At the PET-OMat-S (machine-learned potential) level, cubic lead titanate (optimization started from an orthorhombic Pmmm cell) shows an energy relative to the P4mm structure of 39.85 meV/atom.